Calculations on CoW (space group No. 51) with DFT-HSE06 yield a density of states within about 0.2 eV of the Fermi level of 0.630 states/eV per atom, a mean Fermi velocity of 5.073 10⁵ m/s, a shear modulus (Hill average) of 99.09 GPa, a Young's modulus (Hill average) of 269.2 GPa, a Poisson's ratio (Hill average) of 0.358 and a longitudinal speed of sound in a polycrystal of 5.309 km/s.